Calculated properties

crystal & case & theory & remark & result \\
\hline
amorphous SiBCN containing 8 atomic percent hydrogen (modeled as Si$_{28}$B$_{24}$N$_{54}$C$_8$H$_{10}$) & reaction B-N + HF → B-F + H-N of one molecule with one B-N bond, at one 1.44 Å bond picked for a low transition state, with the attacked B bonded to 3 N, and the leaving N to 1 H, 1 B and 1 Si at angles of 116° and 118° to the bond & r2SCAN on r2SCAN+rVV10 geometries & not checked against measurements; the glass is a bond-switching model; this glass's gap and easiest reactions may be those of defects & energy of the pre-reaction complex relative to the gas-phase molecule and the bare glass -0.54 eV \\
Σ9 (114)[1-10] symmetric tilt grain boundary in rock-salt ZrN & - & r²SCAN & not checked against measurements & work of separation per unit area 2.00 J/m2 \\
beta-Si$_3$N$_4$ & Ta on the Si site, 1×10²⁰ cm⁻³ of defects in the +1 charge state, neglecting phonon-carrier scattering & HSE06 (partly with r2SCAN force constants) + T-matrix and Boltzmann transport & the same calculation in r2SCAN missed its lab check on dopants that give free carriers; this method makes the pure crystal's conductivity far too high & mean rate of pure mass-difference scattering of phonons by defects at 2 THz 6.2 ns⁻¹; mean rate of pure mass-difference scattering of phonons by defects at 3 THz 84 ns⁻¹; mean rate of pure mass-difference scattering of phonons by defects at 4 THz 360 ns⁻¹; mean rate of pure mass-difference scattering of phonons by defects at 6 THz 150 ns⁻¹; mean rate of pure mass-difference scattering of phonons by defects at 8 THz 84 ns⁻¹; mean rate of pure mass-difference scattering of phonons by defects at 12 THz 71 ns⁻¹ \\
the reaction Ta(NH)Cl3* → Ta(NH)Cl2* + Cl* on N-terminated ε-TaN(10-11) & - & harmonic transition-state theory on rev-vdW-DF2 & this method missed its lab check on barriers; no saddle, as the path falls straight to the products & log10 of the forward rate constant in s⁻¹ at 200 °C 13.0; log10 of the forward rate constant in s⁻¹ at 300 °C 13.1; log10 of the forward rate constant in s⁻¹ at 400 °C 13.1; log10(k$_{rev}$/s⁻¹) at 300 °C, per site at unit coverages 4.0 \\
amorphous InGaZnO$_4$ quenched at 3 K/ps & O atom (neighbours Ga at 1.83 Å (which has 4 O), Zn at 1.89 Å (3 O), Zn at 1.97 Å (4 O); 2.54 Å from the defect) at an O vacancy holding one H (charge -1; as H on metal; the missing O was bonded to 1 Ga and 2 Zn; nearest metals Ga at 1.8 Å, Zn at 2.0 Å, Zn at 2.7 Å, Ga at 3.0 Å and Ga at 3.3 Å) & HSE06 on r2SCAN geometries & such values missed their lab check; a learned potential made the glass; metals trap two of the electrons, and in HSE06 such forms are almost never as stable as charge +1; includes a lasting rearrangement of the glass & ¹⁷O NMR quadrupolar coupling parameter C_Q 5.26 MHz; electric field gradient asymmetry parameter 0.66 \\
c-Si & substitutional B paired with substitutional Se, q = +1, C3v & PBEsol at r2SCAN's lattice & - & B–Si separation averaged over 3 neighbours of the defect's boron atom (64-site supercell) 2.083 Å \\
gaseous RuH(C2H5)CpCl(CO) & - & ωB97X-D3(BJ) & a species has a lower, rearranged form & dipole moment 5.72 D \\
a-Al$_2$O$_3$ on a-InGa$_3$Zn$_2$O$_8$ & mean line of the regular O atoms inside the amorphous InGa3Zn2O8 in a stack & r2SCAN ΔSCF on HSE06 geometries & one small model of the interface & E$_{CL}$(O 1s) − E$_{VBM}$(a-InGa$_3$Zn$_2$O$_8$) on a binding-energy scale calibrated to one measured line 528.86 eV \\